Formula & System & Theory & Remark & Result \\
\hline
r-TiO$_2$ (rutile phase) & (001) film at +1% biaxial strain, space group I212121, the ideal rutile cell's axes a ≤ b, single domain at 0 K and fixed strain & DFT (PBEsol) & the same calculation in r2SCAN+rVV10 missed its lab check; its symmetry isn't settled; undoped rutile TiO2 comes out much too soft & mean static permittivity 298; static permittivity normal to the film 520; static permittivity along a 185; static permittivity along b 185; static permittivity along c 520 \\
dissociative electron attachment to gas-phase SnCl$_2$I$_2$ yielding I⁻ and SnCl$_2$I & - & PBE0-D3(BJ)//ωB97X-D3(BJ) & not checked against measurements & thermochemical threshold energy at 0 K -0.62 eV \\
the gas-phase reaction B(nPr)3 → B(nPr)2 + nPr & - & a collision-limit estimate on PBE0-D3(BJ) & not checked against measurements & log10 of an upper bound on the high-pressure rate constant in s⁻¹ (200 °C) -23.3; log10 of an upper bound on the high-pressure rate constant in s⁻¹ (300 °C) -15.6; log10 of an upper bound on the high-pressure rate constant in s⁻¹ (400 °C) -10.2 \\
bare α-quartz SiO2(0001), closed by siloxane bridges & band of the antisymmetric C-H stretch of CH3 bonded to N (the 3rd highest in wavenumber of 4 such; 2 modes per cell) at the reacting site after the step Hf(NEtMe)4 → Hf(NEtMe)3* + NEtMe*, 1.4 nm² cell & r2SCAN+rVV10 & such values missed their lab check in r2SCAN+rVV10; the product may have lower forms & harmonic wavenumber (intensity-weighted mean) 3070 cm-1; anharmonic wavenumber (Morse estimate) 2942 cm-1; harmonic wavenumber with D in place of H 2269 cm-1 \\
adsorbed cyclo-C(CHCH$_3$)CHCHCHCH on the (0001) surface of ruthenium & - & detailed balance with unit sticking on rev-vdW-DF2 & this method missed its lab check on binding energies & log10 of the desorption rate constant in s⁻¹ (200 °C) -20.9; log10 of the desorption rate constant in s⁻¹ (300 °C) -14.0; log10 of the desorption rate constant in s⁻¹ (400 °C) -9.1 \\
gas-phase reaction GaMe2(NHtBu) → GaMe2 + NHtBu & - & PBE0-D3(BJ) & - & Ga-N distance to the leaving ligand in the reactant 1.821 Å; total Wiberg-Mayer bond order to the leaving ligand 1.05; relaxed force constant of the bond that breaks 348 N/m; Bader charge on the leaving ligand in the reactant -0.56 e; electronic dissociation energy to unrelaxed fragments 366 kJ/mol \\
amorphous InGaZnO4 of low density (4.75 g/cm³) & O atom (bonded to 3 Ga; 3.64 Å from the defect) at interstitial H (charge +1; as a hydroxyl; nearest metals Ga at 2.5 Å, Ga at 2.7 Å, In at 2.8 Å, Ga at 3.3 Å and Ga at 3.9 Å) & DFT (r2SCAN) & not checked against measurements; a learned potential made the glass; includes a lasting rearrangement of the glass; without the cell's charged background, about 0.2 eV higher per unit of positive charge; with the core hole its sign may differ & initial-state O 1s binding-energy shift (relative to its element's mean in the defect-free film) 0.33 eV; initial-state O 1s binding-energy shift (relative to the same atom without the defect) -0.16 eV \\
neutral Br atom interacting with a neutral Hf atom in vacuum & lowest electronic state found & scalar-relativistic r2SCAN & - & energy of the next electron configuration found above the lowest (1.4 Å apart) 0.22 eV; energy of the next electron configuration found above the lowest (1.5 Å apart) 0.51 eV; energy of the next electron configuration found above the lowest (1.6 Å apart) 0.66 eV; energy of the next electron configuration found above the lowest (1.8 Å apart) 0.59 eV; energy of the next electron configuration found above the lowest (2 Å apart) 0.42 eV; energy of the next electron configuration found above the lowest (2.2 Å apart) 0.30 eV \\